First-principles data

crystal & system & theory & remark & result \\
\hline
Ca-doped wurtzite ZnO with Ca on 4.17% of cation sites & fully relaxed, single Zn$_{46}$Ca$_2$O$_{48}$ SQS & LDA & not checked against measurements & piezoelectrically stiffened longitudinal sound velocity along the c axis 6.46 km s⁻¹ \\
AlBrI* → AlBr* + I* step on the Al-terminated γ-TiAl(110) slab & - & harmonic transition-state theory on rev-vdW-DF2 & this method missed its lab check on barriers & base-10 logarithm of the forward reaction rate constant in s⁻¹ at 200 °C 10.1; base-10 logarithm of the forward reaction rate constant in s⁻¹ at 300 °C 10.5; base-10 logarithm of the forward reaction rate constant in s⁻¹ at 400 °C 10.8; log10 of the reverse rate constant in s⁻¹ at 300 °C, per site at unit coverages 11.8 \\
surface reaction BH$_2$OCH(CH$_2$N(CH$_3$)$_2$)(CH$_3$)(ads) → BHOCH(CH$_2$N(CH$_3$)$_2$)(CH$_3$)(ads) + H(ads) on Cu(111) & - & harmonic transition-state theory on RPBE//rev-vdW-DF2 & - & log10 of the reverse rate constant in s⁻¹ at 300 °C, per site at unit coverages 10.2; log10 of the reactive uptake coefficient per gas-surface collision at T = 300 °C -14.1 \\
AlN(0001)-(2×2):H with N adatoms & reaction Ga(CH3)3(g) + H* → Ga(CH3)2* + CH4(g) (exchange with a surface group; the molecule's C atom bonds to the surface group's H atom, and the rest of the molecule stays on the surface) at a surface N adatom, 1.00 nm² slab cell & transition-state theory on r2SCAN+rVV10 & not checked against measurements; a higher saddle may lie on the way & log10(rate/s⁻¹) per free site from the gas at 1 Torr, 1100 °C -1.1; log10(rate/s⁻¹) per free site from the gas at 1 Torr, 1350 °C -0.8; log10(rate/s⁻¹) per free site from the gas at 1 Torr, 1600 °C -0.5; log10 k$_{ads}$→TS (k in s⁻¹) at 1100 °C 7.3; log10 k$_{ads}$→TS (k in s⁻¹) at 1350 °C 8.2; log10 k$_{ads}$→TS (k in s⁻¹) at 1600 °C 8.8 \\
Mo(110), with half a layer of O in threefold hollows (2×1) & N atom (bonded to 2 C, and to 2 Mo of the surface) of intact adsorbed pyridine, coverage 0.89 per nm² & RPBE ΔSCF on r2SCAN+rVV10 geometries & not checked against measurements & core-level N 1s binding-energy shift (relative to N bonded to 2 C in gaseous pyridine, after adding the adsorbate-free surface's work function) -0.37 eV \\
diamond cubic Si & Ge on a lattice site paired with Zn on a lattice site, charge +1, spin 3/2, about C3v symmetry, nucleus: Si with 4 Si at 2.36 Å, 6.01 Å from the atom with the most spin, mean of 3 alike & r2SCAN on HSE06 geometries & the ground state is unsure; probably depends on the cell's size; sensitive to the k-mesh & Voronoi atomic spin population ρ 0.034 electrons \\
gaseous CF3I & name: trifluoroiodomethane & ωB97X-D3(BJ) & - & C–F distance (center to ligand) 1.332 Å; r(C-I) 2.130 Å; angle between two C–F bonds 108 deg; bond angle ∠(F–C–I) 111 deg \\
the aqueous cleavage of the Si-H bond of Si(OSiH3)(SiH3)(OH)-H (a cluster model of silicon with oxygen) by OH⁻ & 3 further explicit waters, etchant at 1 mol/L, associative path & ωB97M-V/SMD//B3LYP-D4 & this method missed its lab check & electronic energy of the product complex relative to the isolated reactants -149.0 kJ mol⁻¹ \\
(001)-oriented monoclinic HfO$_2$ between two (111)-oriented TiN electrodes & Hf atom (bonded to 5 O at 1.99 to 2.39 Å and 1 Ti at 2.96 Å; 2.7 Å into the monoclinic HfO2(001) from the electrode's outer plane) in a stack & LAK ΔSCF on r2SCAN geometries & atoms' shifts narrowly missed their lab check; one small model of the interface; a final state screened by an electron from the metal, up to 1 eV under the poorly screened one; the oxide's binding energies are probably too high & Fermi-referenced Hf 4f binding energy of the solid minus the vacuum-referenced value for HfF$_4$ gas -8.73 eV \\
melt-quenched amorphous InGaZnO$_4$ (quench rate 3 K/ps) & O atom (bonded to 2 In, 1 Ga and 1 Zn; 2.94 Å from the defect) at an O vacancy (charge +2; the missing O was bonded to 2 In and 2 Ga; nearest metals Ga at 2.0 Å, Ga at 2.3 Å, In at 2.5 Å, In at 2.5 Å and Ga at 3.0 Å) & r²SCAN & such values missed their lab check; a learned potential made the glass & ¹⁷O quadrupole coupling C_Q (eQV_zz/h) 4.28 MHz; electric field gradient asymmetry parameter 0.62 \\
gas-phase reaction Zr(SiMe3)(OMe)3 → Zr(OMe)3 + SiMe3 & - & a collision-limit estimate on CCSD(T)//PBE0-D3(BJ) & not checked against measurements & log10 of an upper bound on the high-pressure rate constant in s⁻¹ at 200 °C -8.4; log10 of an upper bound on the high-pressure rate constant in s⁻¹ at 300 °C -3.6; log10 of an upper bound on the high-pressure rate constant in s⁻¹ at 400 °C -0.2 \\
Mg + Pd system (two neutral atoms in free space) & energies in the center-of-mass system, classical scattering by the repulsive branch of the lowest state identified & scalar-relativistic MP2 & not checked against measurements; less sure, as one determinant describes the pair poorly & momentum-transfer cross section at 1000 eV 1.06 Å²; momentum-transfer cross section at 3000 eV 0.503 Å² \\